formula; symmetry; case; method; E − E(R3 order, 46% unlike pairs) [meV/atom]
BiNbLi2O6; R3, No. 146; R3 atomic arrangement with 54% mixed pairs; DFT (PBEsol); 41.69
LuGa2AlO6; R3; R3 order with 23% unlike pairs; SevenNet-l3i5 (machine-learned potential); -9.542
ordered Cd0.5Zn0.5SnO3; R3, No. 146; R3 atomic arrangement with 77% mixed pairs; DFT (PBE); 25.93